Computed values

r2SCAN predicts that FeScP (space group P2₁/m, no. 11) has a ⟨V_Bader⟩(Sc) of 10.2 Å3, a ⟨V_Bader⟩(Fe) of 13.1 Å3 and a ⟨V_Bader⟩(P) of 20.0 Å3.
r2SCAN predicts that Ti4CoGa3 (space group Pmm2) has a ⟨V_Bader⟩(Ti) of 11.6 Å3, a ⟨V_Bader⟩(Co) of 17.8 Å3 and a ⟨V_Bader⟩(Ga) of 19.6 Å3.
r2SCAN predicts that Ga₃InAu₄Y₂ (space group P4̄m2, no. 115) has a ⟨V_Bader⟩(Y) of 16.9 Å3, a ⟨V_Bader⟩(Au) of 25.6 Å3, a ⟨V_Bader⟩(In) of 19.5 Å3 and a ⟨V_Bader⟩(Ga) of 16.0 Å3.
r2SCAN gives Ir₃RhFe₂ (space group Cmcm, no. 63) a ⟨V_Bader⟩(Fe) of 9.9 Å3, a ⟨V_Bader⟩(Rh) of 14.5 Å3 and a ⟨V_Bader⟩(Ir) of 15.7 Å3.
r2SCAN gives AlIn₂Pt₂PdTi₃ (space group Amm2, no. 38) a ⟨V_Bader⟩(Ti) of 11.0 Å3, a ⟨V_Bader⟩(Pd) of 22.4 Å3, a ⟨V_Bader⟩(Pt) of 25.4 Å3, a ⟨V_Bader⟩(In) of 18.8 Å3 and a ⟨V_Bader⟩(Al) of 8.1 Å3.
r2SCAN gives Co2PdPt3 (space group P4/mmm) a ⟨V_Bader⟩(Co) of 9.8 Å3, a ⟨V_Bader⟩(Pd) of 14.2 Å3 and a ⟨V_Bader⟩(Pt) of 16.6 Å3.
r2SCAN predicts that InZnIr₂ (space group Fm3̄m, no. 225) has a ⟨V_Bader⟩(Ir) of 18.9 Å3, a ⟨V_Bader⟩(Zn) of 10.3 Å3 and a ⟨V_Bader⟩(In) of 12.7 Å3.
r2SCAN+rVV10 predicts that ZnRb₂Cs₂P₂ (space group R3̄m, no. 166) has a ⟨V_Bader⟩(Cs) of 42.5 Å3, a ⟨V_Bader⟩(Rb) of 32.6 Å3, a ⟨V_Bader⟩(Zn) of 26.1 Å3 and a ⟨V_Bader⟩(P) of 46.4 Å3.
r2SCAN predicts that NpK₃Cs₂O₆ (space group C2/m, no. 12) has a ⟨V_Bader⟩(Cs) of 34.5 Å3, a ⟨V_Bader⟩(K) of 21.5 Å3, a ⟨V_Bader⟩(Np) of 13.4 Å3 and a ⟨V_Bader⟩(O) of 17.6 Å3.
r2SCAN+rVV10 gives GeSb₆Te₁₀ (space group R3̄m, no. 166) a ⟨V_Bader⟩(Ge) of 20.3 Å3, a ⟨V_Bader⟩(Sb) of 25.7 Å3 and a ⟨V_Bader⟩(Te) of 37.0 Å3.
r2SCAN+U gives CeLiKI₅ (space group C2/c, no. 15) a ⟨V_Bader⟩(K) of 24.9 Å3, a ⟨V_Bader⟩(Li) of 4.2 Å3, a ⟨V_Bader⟩(Ce) of 22.6 Å3 and a ⟨V_Bader⟩(I) of 58.8 Å3.
r2SCAN gives Co2GeS4 (space group Fd-3m) a ⟨V_Bader⟩(Co) of 9.6 Å3, a ⟨V_Bader⟩(Ge) of 15.7 Å3 and a ⟨V_Bader⟩(S) of 20.0 Å3.
r2SCAN gives Cu₅Pd₄Ta (space group P1̄, no. 2) a ⟨V_Bader⟩(Ta) of 13.0 Å3, a ⟨V_Bader⟩(Pd) of 15.9 Å3 and a ⟨V_Bader⟩(Cu) of 11.7 Å3.
r2SCAN gives MoNi6Zn (space group P4/mmm) a ⟨V_Bader⟩(Mo) of 12.6 Å3, a ⟨V_Bader⟩(Ni) of 11.1 Å3 and a ⟨V_Bader⟩(Zn) of 10.7 Å3.
r2SCAN predicts that gadolinium tantalate (GdTaO₄) (space group Cmc2₁, no. 36) has a ⟨V_Bader⟩(Gd) of 15.2 Å3, a ⟨V_Bader⟩(Ta) of 9.0 Å3 and a ⟨V_Bader⟩(O) of 13.8 Å3.
r2SCAN predicts that Li₃FrCl₄ (space group Cmcm, no. 63) has a ⟨V_Bader⟩(Fr) of 39.9 Å3, a ⟨V_Bader⟩(Li) of 3.8 Å3 and a ⟨V_Bader⟩(Cl) of 33.9 Å3.